Calculated properties

BaThI6 (R-3) by r2SCAN meta-GGA => magnetic moment per atom 0.00 Bohr magnetons per atom
BPH₃F₅ (R3) by r²SCAN+D4 => magnetic moment per atom 0.00 Bohr magnetons per atom
Mn₃CrO₆ (C2/m) by r²SCAN+U (remark: the magnetic order is undecided) => magnetic moment per atom 0.55 Bohr magnetons per atom
magnesium metavanadate (C2) by r²SCAN+U => magnetic moment per atom 0.00 Bohr magnetons per atom
wurtz-stannite Cu₂MnSiS₄ by DFT (PBE) => magnetic moment per atom 0.00 Bohr magnetons per atom
K₂MgHfS₄ (P2/m) by r²SCAN+rVV10 => magnetic moment per atom 0.00 Bohr magnetons per atom
CaFeF₆ (P2₁/c) by r²SCAN+U (remark: the magnetic order is undecided) => magnetic moment per atom 0.00 Bohr magnetons per atom
Ac₇Pt₄As₆ (R3̄m) by r2SCAN meta-GGA => magnetic moment per atom 0.00 Bohr magnetons per atom
barium peroxide (Cmcm) by r²SCAN+rVV10 => magnetic moment per atom 0.00 Bohr magnetons per atom
Ni₂MnF₆ (Cmmm) by DFT (PBE) => magnetic moment per atom 0.33 Bohr magnetons per atom
TaPd₂ (Immm) by r2SCAN meta-GGA => magnetic moment per atom 0.00 Bohr magnetons per atom
Li₂MgTiO₄ (P2₁/c) by r2SCAN meta-GGA => magnetic moment per atom 0.00 Bohr magnetons per atom